First-principles data

We ran DFT-LDA on Sn2Ge2SSe3 (space group Pm) (at 4.5 GPa) and found that its mean atomic volume is 21 A^3/atom. When GeSiC2 (space group #156) is calculated with GW (G0W0@PBEsol), the calculated direct gap E_g,dir is 4.790 eV. We ran r2SCAN meta-GGA on LaB3C3 (space group #160) and found that its formation energy per atom is -0.2 eV atom⁻¹. We ran PBE+D3(BJ) on cassiterite (tin dioxide) (under an applied pressure of 8 GPa) and found that its electron effective mass is 0.20 mₑ. As measured, SnO2 (P42/mnm) at ambient pressure has an electron mass of 0.3 m_e (density-of-states).